Computed values

PBEsol predicts that InAlW2O8 (P-3m1) has an enthalpy of formation of -2.17 eV per atom.
MACE-MPA-0 (machine-learned potential) predicts that RuCo2CuNiAl5 (Amm2) has an enthalpy of formation of -0.56 eV per atom.